Calculated properties

SnPb5Te6 (P-31m) | DFT-LDA (remark: doubtful: it includes the strain energy of another functional's geometry) | energy of mixing from PbTe and SnTe in the P63/mmc structure 1.897 meV/atom